HSE06 gives Mn2HF3 in P-3m1 a wavenumber of the most intense Raman band calculated with HSE06 of 1113 cm⁻¹, a dS/dΩ of the strongest Raman line with ω > 50 cm⁻¹ (HSE06) of 22.6 10⁻⁹ per cm and steradian, a HSE06-calculated total Raman efficiency S_tot for shifts above 50 cm⁻¹ without LO lines of 53.8 10⁻⁹ per cm and steradian, an area of the dominant Raman line normalised to that of the whole spectrum, from the HSE06 hybrid functional of 42 % and a highest Γ-point phonon frequency without LO–TO splitting (HSE06) of 1113 cm⁻¹.

HSE06 gives monoclinic NaNiO2 a wavenumber of the most intense Raman band calculated with HSE06 of 607 cm⁻¹, a dS/dΩ of the strongest Raman line with ω > 50 cm⁻¹ (HSE06) of 562.3 10⁻⁹ per cm and steradian, a HSE06-calculated total Raman efficiency S_tot for shifts above 50 cm⁻¹ without LO lines of 673.3 10⁻⁹ per cm and steradian, an area of the dominant Raman line normalised to that of the whole spectrum, from the HSE06 hybrid functional of 84 % and a highest Γ-point phonon frequency without LO–TO splitting (HSE06) of 638 cm⁻¹.

HSE06+D3 gives SeCl2 in P2_12_12_1 (remark: with a line 67% as strong at 363 cm⁻¹) a wavenumber of the most intense Raman band calculated with HSE06 of 73 cm⁻¹.

HSE06 gives CuPdO2 in Pmna a wavenumber of the most intense Raman band calculated with HSE06 of 680 cm⁻¹, a dS/dΩ of the strongest Raman line with ω > 50 cm⁻¹ (HSE06) of 126.0 10⁻⁹ per cm and steradian, a HSE06-calculated total Raman efficiency S_tot for shifts above 50 cm⁻¹ without LO lines of 223.7 10⁻⁹ per cm and steradian, an area of the dominant Raman line normalised to that of the whole spectrum, from the HSE06 hybrid functional of 56 % and a highest Γ-point phonon frequency without LO–TO splitting (HSE06) of 680 cm⁻¹.

HSE06 predicts that NaZnInMoN4 in Pc has a wavenumber of the most intense Raman band calculated with HSE06 of 910 cm⁻¹, a dS/dΩ of the strongest Raman line with ω > 50 cm⁻¹ (HSE06) of 418.6 10⁻⁹ per cm and steradian, a HSE06-calculated total Raman efficiency S_tot for shifts above 50 cm⁻¹ without LO lines of 1611.7 10⁻⁹ per cm and steradian, an area of the dominant Raman line normalised to that of the whole spectrum, from the HSE06 hybrid functional of 26 % and a highest Γ-point phonon frequency without LO–TO splitting (HSE06) of 910 cm⁻¹.

HSE06 predicts that KCaH3 in Pnma has a wavenumber of the most intense Raman band calculated with HSE06 of 346 cm⁻¹, a dS/dΩ of the strongest Raman line with ω > 50 cm⁻¹ (HSE06) of 2.1 10⁻⁹ per cm and steradian, a HSE06-calculated total Raman efficiency S_tot for shifts above 50 cm⁻¹ without LO lines of 5.8 10⁻⁹ per cm and steradian, an area of the dominant Raman line normalised to that of the whole spectrum, from the HSE06 hybrid functional of 36 % and a highest Γ-point phonon frequency without LO–TO splitting (HSE06) of 1306 cm⁻¹.

HSE06 gives Ho6PoO12 in R-3 a wavenumber of the most intense Raman band calculated with HSE06 of 674 cm⁻¹, a dS/dΩ of the strongest Raman line with ω > 50 cm⁻¹ (HSE06) of 638.9 10⁻⁹ per cm and steradian, a HSE06-calculated total Raman efficiency S_tot for shifts above 50 cm⁻¹ without LO lines of 1132.6 10⁻⁹ per cm and steradian, an area of the dominant Raman line normalised to that of the whole spectrum, from the HSE06 hybrid functional of 56 % and a highest Γ-point phonon frequency without LO–TO splitting (HSE06) of 674 cm⁻¹.

HSE06 predicts that orthorhombic SrHfO3 in Pnma (remark: with a line 99% as strong at 421 cm⁻¹) has a wavenumber of the most intense Raman band calculated with HSE06 of 142 cm⁻¹.

HSE06 predicts that SrGe2Br6 in Pa-3 (remark: with a line 91% as strong at 233 cm⁻¹) has a wavenumber of the most intense Raman band calculated with HSE06 of 97 cm⁻¹.

HSE06+D3 gives LaF2 in P6_3/mmc a wavenumber of the most intense Raman band calculated with HSE06 of 407 cm⁻¹, a dS/dΩ of the strongest Raman line with ω > 50 cm⁻¹ (HSE06) of 160.6 10⁻⁹ per cm and steradian, a HSE06-calculated total Raman efficiency S_tot for shifts above 50 cm⁻¹ without LO lines of 251.6 10⁻⁹ per cm and steradian, an area of the dominant Raman line normalised to that of the whole spectrum, from the HSE06 hybrid functional of 64 % and a highest Γ-point phonon frequency without LO–TO splitting (HSE06) of 422 cm⁻¹.

HSE06+D3 predicts that ScSiTe3 in R-3 (remark: with a line 87% as strong at 154 cm⁻¹) has a wavenumber of the most intense Raman band calculated with HSE06 of 125 cm⁻¹.

HSE06+D3 predicts that CaMnNCl in Pmmn (remark: relaxed again to a c axis 7% shorter than its try's) has a wavenumber of the most intense Raman band calculated with HSE06 of 539 cm⁻¹, a dS/dΩ of the strongest Raman line with ω > 50 cm⁻¹ (HSE06) of 960.9 10⁻⁹ per cm and steradian, a HSE06-calculated total Raman efficiency S_tot for shifts above 50 cm⁻¹ without LO lines of 1346.5 10⁻⁹ per cm and steradian, an area of the dominant Raman line normalised to that of the whole spectrum, from the HSE06 hybrid functional of 71 % and a highest Γ-point phonon frequency without LO–TO splitting (HSE06) of 539 cm⁻¹.